{"compound": "a-InGaZnO4 obtained at a quenching rate of 270 K ps⁻¹", "system": "O atom (bonded to 1 In, 1 Ga and 2 Zn at 1.87 to 2.26 Å), quenched sample no. 2, free of defects", "method": "HSE06 on r²SCAN geometries", "remark": "such values missed their lab check; a learned potential made the glass; the sign means little, as η is near 1", "¹⁷O QCC (C_Q) [MHz]": -1.35}
{"compound": "non-crystalline In–Ga–Zn oxide with [In]:[Ga]:[Zn] = 3:1:2", "system": "O atom (bonded to 2 In and 1 Ga; 3.46 Å from the defect) at an O vacancy (charge 0; the missing O was bonded to 2 In and 1 Ga; nearest metals In at 1.7 Å, In at 2.3 Å, Ga at 2.4 Å, Ga at 3.1 Å and Zn at 3.5 Å)", "method": "DFT-r2SCAN", "remark": "such values missed their lab check; a learned potential made the glass; it may ionize in a larger cell", "¹⁷O QCC (C_Q) [MHz]": 6.37, "quadrupolar asymmetry parameter η_Q": 0.38}
{"compound": "non-crystalline In–Ga–Zn oxide with [In]:[Ga]:[Zn] = 3:2:1", "system": "O atom (bonded to 3 In and 1 Ga; 3.43 Å from the defect) at interstitial H (charge +1; as a hydroxyl; nearest metals Zn at 2.4 Å, Ga at 2.5 Å, In at 2.6 Å, In at 2.9 Å and Ga at 3.0 Å)", "method": "HSE06 on r²SCAN geometries", "remark": "such values missed their lab check; a learned potential made the glass", "¹⁷O QCC (C_Q) [MHz]": -2.65}
{"compound": "amorphous Ga2O3", "system": "O atom (neighbours Ga at 1.81 Å (which has 3 O), Ga at 1.89 Å (4 O), Ga at 1.97 Å (6 O); 2.83 Å from the defect) at an O vacancy (charge 0; the missing O was bonded to 3 Ga; nearest metals Ga at 1.3 Å, Ga at 1.8 Å, Ga at 1.9 Å, Ga at 3.2 Å and Ga at 3.4 Å)", "method": "HSE06 on r²SCAN geometries", "remark": "such values missed their lab check; a learned potential made the glass; includes a lasting rearrangement of the glass", "¹⁷O QCC (C_Q) [MHz]": 4.86, "quadrupolar asymmetry parameter η_Q": 0.36}
{"compound": "non-crystalline In–Ga–Zn oxide with [In]:[Ga]:[Zn] = 2:1:2", "system": "O atom (bonded to 1 In, 1 Ga and 1 Zn at 1.86 to 2.11 Å), quenched sample no. 4, free of defects", "method": "HSE06 on r²SCAN geometries", "remark": "such values missed their lab check; a learned potential made the glass", "¹⁷O QCC (C_Q) [MHz]": 4.99}
{"compound": "non-crystalline In–Ga–Zn oxide with [In]:[Ga]:[Zn] = 4:1:1", "system": "O atom (bonded to 1 In, 1 Ga and 1 Zn; 3.54 Å from the defect) at interstitial H (charge +1; as a hydroxyl; nearest metals In at 2.3 Å, In at 2.6 Å, Zn at 2.6 Å, In at 2.6 Å and In at 2.8 Å)", "method": "LAK on r²SCAN geometries", "remark": "such values missed their lab check; a learned potential made the glass", "¹⁷O QCC (C_Q) [MHz]": 3.72}
{"compound": "non-crystalline In–Ga–Zn oxide with [In]:[Ga]:[Zn] = 2:1:1", "system": "O atom (bonded to 3 In and 1 Zn; 3.39 Å from the defect) at interstitial H (charge -1; as a hydroxyl; nearest metals In at 2.7 Å, In at 2.8 Å, In at 2.9 Å, Ga at 2.9 Å and Ga at 2.9 Å)", "method": "DFT-r2SCAN", "remark": "such values missed their lab check; a learned potential made the glass; metals trap two of the electrons, and in HSE06 such forms are almost never as stable as charge +1; includes a lasting rearrangement of the glass", "¹⁷O QCC (C_Q) [MHz]": 2.96, "quadrupolar asymmetry parameter η_Q": 0.43}
{"compound": "non-crystalline In–Ga–Zn oxide with [In]:[Ga]:[Zn] = 3:1:1", "system": "O atom (neighbours Zn at 1.94 Å (which has 4 O), In at 2.01 Å (5 O), In at 2.10 Å (6 O), Zn at 2.19 Å (4 O); 2.2 Å from the defect) at an O vacancy (charge +2; the missing O was bonded to 2 In, 1 Ga and 1 Zn; nearest metals Zn at 2.1 Å, In at 2.4 Å, Ga at 2.5 Å, In at 2.7 Å and Zn at 3.3 Å)", "method": "HSE06 on r²SCAN geometries", "remark": "such values missed their lab check; a learned potential made the glass; includes a lasting rearrangement of the glass", "¹⁷O QCC (C_Q) [MHz]": 2.90, "quadrupolar asymmetry parameter η_Q": 0.16}
{"compound": "a-InGaO (In:Ga = 3:1)", "system": "O atom (bonded to 4 In; 3.01 Å from the defect) at an O vacancy (charge +2; the missing O was bonded to 3 In; nearest metals In at 2.2 Å, In at 2.3 Å, In at 2.3 Å, In at 3.6 Å and In at 3.6 Å)", "method": "DFT-r2SCAN", "remark": "such values missed their lab check; a learned potential made the glass", "¹⁷O QCC (C_Q) [MHz]": 3.16, "quadrupolar asymmetry parameter η_Q": 0.66}